Simulation summary

When the (10-10) Hf5NiSn3 surface (P6_3/mcm, No. 193) (Sn termination above Hf) is calculated with r2SCAN meta-GGA, the surface energy is 1.40 J/m^2.
When the (113) surface of Co3Ni8 (C2/m) (ending in Co3Ni8 over Co3Ni8) is calculated with r2SCAN meta-GGA, the surface energy is 2.20 J/m^2.
We ran r2SCAN meta-GGA on the (010) Ca2Cu2Al3 surface (C2/m, No. 12) (Ca2Cu2Al3 termination above Ca2Cu2Al3) and found that its surface energy is 1.21 J/m^2.
We ran r2SCAN+rVV10 on the (110) KF·2H2O surface (Pmc2_1, No. 26) (H termination above 2 O) and found that its surface energy is 0.26 J/m^2.
When the (210) cubic inverse perovskite Ca3GeO surface (half a plane of CaGe termination above Ca2O) is calculated with r2SCAN meta-GGA, the surface energy is 1.09 J/m^2.
When the (0001) surface of Gd6MoO12 (R-3) (ending in 3 O over 3 O and 3 Gd) is calculated with r2SCAN meta-GGA, the surface energy is 0.81 J/m^2.
When the (120) CuNi9O10 surface (P-1, No. 2) (O termination above CuNi9O8) is calculated with r2SCAN+U, the surface energy is 1.01 J/m^2.
We ran r2SCAN meta-GGA on the (100) C15 LaNi2 surface (Fd-3m, No. 227) (half a plane of La termination above 2 Ni) and found that its surface energy is 1.07 J/m^2.
When the (110) Sc5Te2 surface (Cmcm, No. 63) (Sc termination above Sc, Te, Sc and Sc) is calculated with r2SCAN meta-GGA, the surface energy is 0.90 J/m^2.
We ran r2SCAN meta-GGA on the (0001) glaserite-type Cs3NaMo2O8 surface (half a plane of Na termination above Cs) and found that its surface energy is 0.27 J/m^2.
We ran r2SCAN+rVV10 on the (011) SrGa2Te4 surface (Cccm, No. 66) (2 Te termination above SrGa2) and found that its surface energy is 0.33 J/m^2.
When the (101) Hf2NbIn surface (P4/mmm, No. 123) (half a plane of Nb termination above Hf) is calculated with r2SCAN meta-GGA, the surface energy is 1.97 J/m^2.